Calculated properties

Compound; Space group; System; Method; Result; experiment
V2HfWS8; Pmm2; -; HSE06+D3(BJ); ΔE_f -1.15 eV per atom; -
AlIn3N4; P-43m; -; PBE0; computed bandgap 2.20 eV; -
BaTiF6 (barium hexafluorotitanate); Fm-3m; -; r2SCAN meta-GGA; ΔE_f -3.90 eV per atom; -
Ni2Bi; Fd-3m; -; optB88-vdW; "electronic density of states near the Fermi level (within about 0.2 eV) 0.855 states/eV per atom; electron spin polarization in an energy window around E_F -0.56 %; highest spin magnetic moment among all atomic sites 0.375 μ_B"; -
NaGaGeO4; I-4; -; r²SCAN+rVV10; average volume per atom 13.9 Å^3/atom; -
CaIrO3-type magnesium metasilicate; -; uniaxial [010] strain of -1%; HSE06 hybrid DFT; computed lowest direct bandgap 7.101 eV; unstrained MgSiO3 (enstatite, Pbca): band gap 8.8 eV (300 K, normal-incidence specular reflectance)
Zn2ScSn; P4/mmm; -; HSE06 hybrid DFT; computed bandgap 0.00 eV; -
Ba2AlTaO6; Fm-3m; -; r2SCAN meta-GGA; "calculated density 7.576 g/cc; ⟨d_NN⟩ 2.147 Å; lattice parameter a 7.975 Å; average distance between Ba and its 12 nearest neighbours 2.820 Å"; -